{"compound": "SrZnAsF", "space_group": "P4/nmm", "method": "r2SCAN+rVV10", "calculated band gap [eV]": 1.1}
{"compound": "GeO2", "space_group": "Pa-3", "method": "HSE06", "calculated band gap [eV]": 3.1, "experiment": "GeO2 (rutile, P42/mnm): optical gap = 5.35 eV (direct-allowed transition)"}
{"compound": "Ba2Zr7O16", "space_group": "R-3", "method": "HSE06", "calculated band gap [eV]": 5.5}
{"compound": "Ag2BeGeSe4", "space_group": "I-4", "method": "HSE06", "calculated band gap [eV]": 1.7}
{"compound": "GaAsS3", "space_group": "Cmc21", "method": "HSE06+D3", "calculated band gap [eV]": 1.3}
{"compound": "BeCdSi2Sb4", "space_group": "I-4", "method": "HSE06", "calculated band gap [eV]": 1.0}
{"compound": "silver tetrachloroaluminate", "space_group": "I-4", "method": "r2SCAN+rVV10", "calculated band gap [eV]": 4.1}
{"compound": "langasite-type STGS", "method": "HSE06", "calculated band gap [eV]": 5.8}
{"compound": "Y5CuS4", "space_group": "I4/m", "method": "HSE06", "calculated band gap [eV]": 0.0}
{"compound": "Li3BiS3", "space_group": "R-3", "method": "HSE06", "calculated band gap [eV]": 3.2}
{"compound": "MgZnS2", "space_group": "Pna21", "method": "B3LYP", "calculated band gap [eV]": 4.2}
{"compound": "yttrium tritelluride", "space_group": "Cmcm", "method": "rev-vdW-DF2", "calculated band gap [eV]": 0.0}
{"compound": "Nb3Au", "space_group": "Pm-3n", "method": "r2SCAN", "calculated band gap [eV]": 0.0, "experiment": "band gap = 0 eV (A15, a metal, no gap)"}
{"compound": "Ca2AlF7", "space_group": "Pnma", "method": "TASK", "calculated band gap [eV]": 10.7}
{"compound": "luzonite Ga3AlAs4", "space_group": "P-43m", "method": "HSE06", "calculated band gap [eV]": 1.8, "experiment": "Ga0.75Al0.25As (alloy, F-43m): band gap = 1.81 eV (film, 300 K, direct, reflectivity)"}
{"compound": "Sc2SbTe", "space_group": "R-3m", "method": "r2SCAN", "calculated band gap [eV]": 0.0}
{"compound": "BaSrGdBiO6", "space_group": "P-1", "method": "r2SCAN", "calculated band gap [eV]": 2.5}
{"compound": "AgZn2InTe4", "space_group": "I-4", "method": "HSE06", "calculated band gap [eV]": 1.3}
{"compound": "Y2Cu2Ge3", "space_group": "Cmcm", "method": "r2SCAN", "calculated band gap [eV]": 0.0}
{"compound": "CsHg2Br5", "space_group": "P21/m", "method": "G0W0 with spin-orbit coupling", "calculated band gap [eV]": 3.8}
{"compound": "NbVO5", "space_group": "P4/nmm", "method": "r2SCAN", "calculated band gap [eV]": 2.1}
{"compound": "tricalcium uranate", "space_group": "P21/c", "method": "HSE06", "calculated band gap [eV]": 4.1}
{"compound": "Ti3O3N2", "space_group": "Cmcm", "method": "HSE06", "calculated band gap [eV]": 2.7}
{"compound": "DyTiSbO6", "space_group": "P312", "method": "r2SCAN0", "remark": "4f levels left out", "calculated band gap [eV]": 5.9}